| Formula | Case | Theory | Remark | Result |
|---|---|---|---|---|
| bare ruthenium(0001) | reaction [C2H5O]* + Ru(EtCp)(dmpd) → dmpd* + [C2H5O]Ru(EtCp) (Ru(EtCp)(dmpd) = (2,4-dimethylpentadienyl)(ethylcyclopentadienyl)ruthenium) at a full inhibitor layer of ethanol (bound by EtOH → C2H5O* + ½ H2; 5.7 per nm²), 10 Pa gas pressure, 1.57 nm² cell | transition-state theory on r²SCAN+rVV10 | not checked against measurements; a higher saddle may lie on the way; an inhibitor lifts off the surface, over an unknown barrier; from a constrained structure, not a true saddle; the separated products may be too high; with estimated vibrations | log10 of the site-normalized net reaction rate in s⁻¹ at 150 °C, with competing channels neglected -35.7; log10 of the site-normalized net reaction rate in s⁻¹ at 250 °C, with competing channels neglected -28.5; log10 of the site-normalized net reaction rate in s⁻¹ at 350 °C, with competing channels neglected -23.5 |
| amorphous SiO$_2$ film surface with an areal OH density of 4.1/nm² | reaction O-H* + Ir(MeCp)(chd) → O-Ir(MeCp)(chd·H)* (Ir(MeCp)(chd) = (1,3-cyclohexadiene)(methylcyclopentadienyl)iridium) at a full inhibitor layer of (dimethylamino)trimethylsilane (bound by SiMe3(NMe2) + H* → SiC3H9* + C2H7N; 2.8 per nm²), less one molecule per cell,, 10 Pa gas pressure, 1.45 nm² cell | transition-state theory on rev-vdW-DF2//r²SCAN+rVV10 | not checked against measurements; one patch of a glass that a learned potential made; the product can fall back, so it assumes a further step that takes 1 s; the slab has a lower form; with estimated vibrations | log10 of the site-normalized net reaction rate in s⁻¹ at 150 °C, with competing channels neglected -25.3; log10 of the site-normalized net reaction rate in s⁻¹ at 250 °C, with competing channels neglected -23.4; log10 of the site-normalized net reaction rate in s⁻¹ at 350 °C, with competing channels neglected -22.1 |
| bare TiN(100) | reaction [C4H9S]* + AlHMe2 → Me* + [C4H9S]AlHMe (AlHMe2 = hydridodimethylaluminium) at a full inhibitor layer of butanethiol (bound by BuSH → C4H9S* + ½ H2; 5.6 per nm²), 1.78 nm² cell, gas at 10 Pa | transition-state theory on rev-vdW-DF2//r²SCAN+rVV10 | not checked against measurements; from a constrained structure, not a true saddle; in the adsorbed product the ligand only bridges to the surface; its electronic state is in doubt; other bonds change too; the reference layer relaxed to a lower form; the top may be a constrained point on the way into the layer; with estimated vibrations | log10 of the site-normalized net reaction rate in s⁻¹ at 150 °C, with competing channels neglected -12.6; log10 of the site-normalized net reaction rate in s⁻¹ at 250 °C, with competing channels neglected -10.1; log10 of the site-normalized net reaction rate in s⁻¹ at 350 °C, with competing channels neglected -8.4 |
| amorphous HfO$_2$ film surface with an areal OH density of 6.7/nm² | reaction O-H* + B2H6 → O-B2H5* + H2, 10 Pa gas pressure, 1.19 nm² cell | transition-state theory on ωB97M-V//r²SCAN+rVV10 | r2SCAN+rVV10 missed its lab check on sticking probabilities; a lower path may exist; one patch of a glass that a learned potential made; other bonds change too | log10 of the site-normalized net reaction rate in s⁻¹ at 150 °C, with competing channels neglected -5.0; log10 of the site-normalized net reaction rate in s⁻¹ at 250 °C, with competing channels neglected -4.1; log10 of the site-normalized net reaction rate in s⁻¹ at 350 °C, with competing channels neglected -3.4; log10 of the site-normalized net reaction rate in s⁻¹ at 450 °C, with competing channels neglected -2.9 |
| bare Mo(110) | reaction [C4H9S]* + Si(NCO)4 → NCO* + [C4H9S]Si(NCO)3 at a full inhibitor layer of butanethiol (bound by BuSH → C4H9S* + ½ H2; 5.9 per nm²), 1.54 nm² cell, gas at 10 Pa | transition-state theory on r²SCAN+rVV10 | not checked against measurements; from a constrained structure, not a true saddle; the top may be a constrained point on the way into the layer; with estimated vibrations | log10 of the site-normalized net reaction rate in s⁻¹ at 150 °C, with competing channels neglected -26.6; log10 of the site-normalized net reaction rate in s⁻¹ at 250 °C, with competing channels neglected -22.7; log10 of the site-normalized net reaction rate in s⁻¹ at 350 °C, with competing channels neglected -20.0 |
| wurtzite CoO(0001) with 5.7 bridging OH per nm² (a model of cobalt's native oxide) | reaction [C4H10O3P]* + Ru(tmm)(CO)3 → [C4H10O3P]Ru(tmm)(CO)2* + CO (Ru(tmm)(CO)3 = tricarbonyl(trimethylenemethane)ruthenium) at a full inhibitor layer of butylphosphonic acid (bound by BuPO3H2 → PC4H10O3* + H*; 2.8 per nm²), 1.40 nm² cell, gas at 10 Pa | transition-state theory on r²SCAN+rVV10 | not checked against measurements; an unconfirmed saddle; with estimated vibrations | log10 of the site-normalized net reaction rate in s⁻¹ at 150 °C, with competing channels neglected -16.1; log10 of the site-normalized net reaction rate in s⁻¹ at 250 °C, with competing channels neglected -13.2; log10 of the site-normalized net reaction rate in s⁻¹ at 350 °C, with competing channels neglected -11.1 |
| bare tungsten(110) | reaction Hf(OiPr)4 → Hf(OiPr)3* + OiPr* (Hf(OiPr)4 = tetraisopropoxohafnium) at a full inhibitor layer of aniline (bound by aniline → C6H6N* + ½ H2; 2.7 per nm²), less one molecule per cell,, 10 Pa gas pressure, 1.48 nm² cell | transition-state theory on r²SCAN+rVV10 | not checked against measurements; a lower path may exist; an unconfirmed saddle; the product can fall back, so it assumes a further step that takes 1 s; with estimated vibrations | log10 of the site-normalized net reaction rate in s⁻¹ at 150 °C, with competing channels neglected -1.4; log10 of the site-normalized net reaction rate in s⁻¹ at 250 °C, with competing channels neglected -4.6; log10 of the site-normalized net reaction rate in s⁻¹ at 350 °C, with competing channels neglected -6.8 |
| hydroxylated hexagonal La2O3(0001), with 10.0 OH per nm² | reaction Ru(tmm)(CO)3 → RuC7H6O3* (in which the surface's O-H bond parts; Ru(tmm)(CO)3 = tricarbonyl(trimethylenemethane)ruthenium) at a full inhibitor layer of butanethiol (bound by BuSH + OH* → C4H9S* + H2O; 5.8 per nm²), 1.20 nm² cell, gas at 10 Pa | transition-state theory on ωB97M-V//r²SCAN+rVV10 | not checked against measurements; from a constrained structure, not a true saddle; the final products' energy is unknown; the slab has a lower form; the surface has many forms, and lower ones may exist; with estimated vibrations | log10 of the site-normalized net reaction rate in s⁻¹ at 150 °C, with competing channels neglected -65.3; log10 of the site-normalized net reaction rate in s⁻¹ at 250 °C, with competing channels neglected -53.1; log10 of the site-normalized net reaction rate in s⁻¹ at 350 °C, with competing channels neglected -44.8 |
| a-MoO$_3$ with 4.1 OH/nm² (Mo native oxide model) | reaction MoCl5 → MoCl4* + Cl* at a full inhibitor layer of acetic acid (bound by AcOH + OH* → C2H3O2* + H2O; 4.1 per nm²), less one molecule per cell,, 10 Pa gas pressure, 1.46 nm² cell | transition-state theory on HSE06-D3(BJ)//r²SCAN+rVV10 | not checked against measurements; a product has no bond to the surface, and might desorb; a structure isn't fully relaxed; from a constrained structure, not a true saddle; its electronic state is in doubt; may be too low, as electrons probably enter the slab's coarsely sampled conduction band; one patch of a glass that a learned potential made; the product can fall back, so it assumes a further step that takes 1 s; the reference layer relaxed to a lower form; with estimated vibrations | log10 of the site-normalized net reaction rate in s⁻¹ at 250 °C, with competing channels neglected -2.7; log10 of the site-normalized net reaction rate in s⁻¹ at 400 °C, with competing channels neglected -5.2; log10 of the site-normalized net reaction rate in s⁻¹ at 550 °C, with competing channels neglected -6.7 |
| bare Cu(111) | reaction 2 CH3SO3* → C2H6SO3* + SO3* at a full inhibitor layer of methanesulfonic acid (bound by MeSO3H → CH3SO3* + ½ H2; 5.4 per nm²), 1.48 nm² cell | transition-state theory on r²SCAN+rVV10 | this method missed its lab check on layers' densities and losses; faster ways of decomposing weren't searched; other bonds change too; the product can fall back, so it assumes a further step that takes 1 s; the products may lie far above their lowest places; with estimated vibrations | log10 of the site-normalized net reaction rate in s⁻¹ at 150 °C, with competing channels neglected -14.0; log10 of the site-normalized net reaction rate in s⁻¹ at 250 °C, with competing channels neglected -11.3; log10 of the site-normalized net reaction rate in s⁻¹ at 350 °C, with competing channels neglected -9.5; log10 of the site-normalized net reaction rate in s⁻¹ at 450 °C, with competing channels neglected -8.2 |
| clean (100) surface of TiC | reaction RuO4 → RuO2* + O* + O*, 10 Pa gas pressure, 1.21 nm² cell | transition-state theory on optB88-vdW//r²SCAN+rVV10 | r2SCAN+rVV10 missed its lab check on sticking probabilities; a structure isn't fully relaxed; its electronic state is in doubt; the path was followed in a higher electronic state | log10 of the site-normalized net reaction rate in s⁻¹ at 150 °C, with competing channels neglected -2.3; log10 of the site-normalized net reaction rate in s⁻¹ at 250 °C, with competing channels neglected 0.7; log10 of the site-normalized net reaction rate in s⁻¹ at 350 °C, with competing channels neglected 2.7; log10 of the site-normalized net reaction rate in s⁻¹ at 450 °C, with competing channels neglected 3.8 |
| a-Si$_3$N$_4$ surface bearing 4.3 NH$_2$ groups and 4.3 NH groups per nm² | reaction Ru(tmm)(CO)3 → Ru(tmm)(CO)2* + CO (Ru(tmm)(CO)3 = tricarbonyl(trimethylenemethane)ruthenium) at a full inhibitor layer of pinacolborane (bound by HBpin + H* → BC6H12O2* + H2; 1.7 per nm²), less one molecule per cell,, 10 Pa gas pressure, 1.16 nm² cell | transition-state theory on r²SCAN+rVV10 | not checked against measurements; an unconfirmed saddle; its edge-sharing tetrahedra may be unusually reactive; one patch of a glass that a learned potential made; the slab has a lower form; with estimated vibrations | log10 of the site-normalized net reaction rate in s⁻¹ at 150 °C, with competing channels neglected -11.7; log10 of the site-normalized net reaction rate in s⁻¹ at 250 °C, with competing channels neglected -9.5; log10 of the site-normalized net reaction rate in s⁻¹ at 350 °C, with competing channels neglected -7.9 |